The etch step (*Si)2Si(OH)2 + HF(g) → (*Si)SiF(OH)2 + *SiH (HF breaking the Si-Si back bond; once the site has reacted with 1 H2O) on Si(111), with one H on each top Si atom (1.15 nm² cell) was studied in transition-state theory on RPBE//r²SCAN+rVV10 (remark: r2SCAN+rVV10 missed its lab check on barriers), where its log10 of the rate of crossing the barrier in s⁻¹ (from the gas at 1 Torr, per free site, 25 °C) equals -20.5, its log10 of the rate of crossing the barrier in s⁻¹ (from the gas at 1 Torr, per free site, 250 °C) equals -10.7, its log10 of the rate of crossing the barrier in s⁻¹ (from the gas at 1 Torr, per free site, 600 °C) equals -5.4, its log10 of the rate constant of crossing the barrier in s⁻¹ (from the adsorbed state, 25 °C) equals -14.6 and its log10 of the rate constant of crossing the barrier in s⁻¹ (from the adsorbed state, 250 °C) equals -3.0. Within transition-state theory on RPBE//r²SCAN+rVV10, the reaction O-MoCl4* + MeOH → O-MoCl3(OMe)* + HCl (co-reactant's ligand exchange; following O-H* + MoCl5 → O-MoCl4* + HCl; the grafted Mo is bonded to one O of the surface) on silanol-terminated SiO<sub>2</sub>(101) in the α-cristobalite structure, α<sub>OH</sub> = 4.9 OH/nm² (single silanols only) (1.63 nm² surface cell) (remark: r2SCAN+rVV10 missed its lab check on barriers; the products lie above the transition state; the saddle may be that of another motion) is found to have a log10 of the rate of crossing the barrier in s⁻¹ (from the gas at 1 Torr, per free site, 200 °C) of -4.9, a log10 of the rate of crossing the barrier in s⁻¹ (from the gas at 1 Torr, per free site, 300 °C) of -4.0, a log10 of the rate of crossing the barrier in s⁻¹ (from the gas at 1 Torr, per free site, 400 °C) of -3.4 and a log10 of the rate constant of crossing the barrier in s⁻¹ (from the adsorbed state, 100 °C) of 4.8. Within transition-state theory on RPBE//r²SCAN+rVV10, the reaction SiHCl3(g) → SiHCl2* + Cl* (dissociative adsorption) at two bonded surface atoms (bare Ge and bare Ge) on Si(110) surface with its remaining dangling bonds terminated by H (1.25 nm² surface cell) (remark: r2SCAN+rVV10 missed its lab check on barriers) is found to have a log10 of the rate of crossing the barrier in s⁻¹ (from the gas at 1 Torr, per free site, 400 °C) of -6.4, a log10 of the rate of crossing the barrier in s⁻¹ (from the gas at 1 Torr, per free site, 600 °C) of -4.7, a log10 of the rate of crossing the barrier in s⁻¹ (from the gas at 1 Torr, per free site, 800 °C) of -3.5 and a log10 of the rate of crossing the barrier in s⁻¹ (from the gas at 1 Torr, per free site, 1000 °C) of -2.7.